Task: estimate the transition-state theory on HSE06-D3(BJ)//r2SCAN+rVV10 result for the reaction HfCl4 → HfCl3* + Cl* at a full inhibitor layer of FC6H4NH2 (bound by FC6H4NH2 + OH* → C6H5NF* + H2O; 3.3 per nm²) on amorphous HfO2 with 6.7 OH per nm² (1.19 nm² cell, gas at 10 Pa) (remark: not checked against measurements; from a constrained structure, not a true saddle; one patch of a glass that a learned potential made; the top may be a constrained point on the way into the layer; the top of the way in, as none of the reaction's own was located; with estimated vibrations).
Answer: log10(k/s⁻¹) from the adsorbed state at 250 °C 5.4

Q: What does transition-state theory on HSE06-D3(BJ)//r2SCAN+rVV10 give for the reaction Ru(tmm)(CO)3 → Ru(tmm)(CO)2* + CO (Ru(tmm)(CO)3 = tricarbonyl(trimethylenemethane)ruthenium) at a full inhibitor layer of bis(dimethylamino)dimethylsilane (bound by SiMe2(NMe2)2 + H* → SiC4H12N* + C2H7N; 0.7 per nm²) on methylated amorphous SiO2 (a model of SiOCH), with 2.8 Si-CH3 and 1.4 OH per nm² (1.45 nm² cell, gas at 10 Pa) (remark: not checked against measurements; a spectator ligand has slipped on or left its metal; from a constrained structure, not a true saddle; one patch of a glass that a learned potential made; the constraint may raise the top; the slab may have a lower form; the true top may be higher; with estimated vibrations)?
A: The log10(k/s⁻¹) from the adsorbed state at 250 °C is -11.1.